Simulation summary

formula	symmetry	system	functional	remark	result
alpha-P2Zn3	-	-2.4% axial strain in the [001] direction	PET-OMat-S+D3(BJ) (machine-learned potential)	-	energy relative to the unstrained cell 2.072 meV/atom; uniaxial stress, positive in tension -1.492 GPa
NbPd2	Immm, #71	ε = +3% along [100], all other strain components zero	CHGNet 0.3.0 (machine-learned potential)	-	energy relative to the unstrained cell 9.660 meV/atom; uniaxial stress, positive in tension 5.501 GPa
AgCu3Zn4	P4/mmm	+1.5% uniaxial strain along [001]	r2SCAN+D3(BJ)	doubtful: the k-mesh, or the interpolation on it, may be too coarse	energy relative to the unstrained cell 0.520 meV/atom; uniaxial stress, positive in tension 0.671 GPa
Co3IrNi2Ru2	Pmmm, #47	+1.5% biaxial strain parallel to (001)	PET-OMat-S (machine-learned potential)	-	energy relative to the unstrained cell 5.204 meV/atom; mean in-plane stress, positive in tension 4.446 GPa
BaGe4O9	P321, #150	+1.6% biaxial strain parallel to (11-20)	MACE-MPA-0 (machine-learned potential)	-	energy relative to the unstrained cell 3.500 meV/atom; mean in-plane stress, positive in tension 2.510 GPa
MgCdZnHgTe4	Pmm2	+2% uniaxial strain along [010]	PET-MAD-S 1.6 (machine-learned potential)	-	energy relative to the unstrained cell 1.715 meV/atom; uniaxial stress, positive in tension 0.821 GPa
C3Ge3Si4	Cm, #8	+1% biaxial strain parallel to (100)	GFN1-xTB (tight binding)	-	energy relative to the unstrained cell 2.017 meV/atom; mean in-plane stress, positive in tension 2.157 GPa
PtFe15	Pm-3m	+1% uniaxial strain along [001]	MEAM (force field)	-	energy relative to the unstrained cell 0.576 meV/atom; uniaxial stress, positive in tension 1.522 GPa